Simulation summary

SevenNet-0 (machine-learned potential) gives GaN2OP (Cm) (-3% (001) biaxial strain) a volume of 11.7 Å³/atom.